Simulation summary

* GaAs, V_Ga–S_As pair, lowest-energy configuration for each charge state: r2SCAN (remark: the spin is unsure) E(-/0) - E_VBM 0.14 eV, shift per unit pressure of the (0/-1) defect level measured from the valence band edge, ET − EV -9 meV/GPa, pressure derivative of the (0/-1) level depth below the conduction-band minimum 120 meV/GPa